* MoMn2AlB4 (No. 47): PBEsol magnetic moment per atom 0.27 Bohr magnetons per atom
* Mn6Te5S (No. 146), +0.8% strain applied along the [11-20] axis: HISS magnetic moment per atom 0.00 Bohr magnetons per atom
* Mn2FeAl3 (No. 123), ε_biax = +1% in the (001) plane: SOGGA magnetic moment per atom 0.00 Bohr magnetons per atom
* FeV3P4 (No. 6): r2SCAN (remark: doubtful) magnetic moment per atom 0.30 Bohr magnetons per atom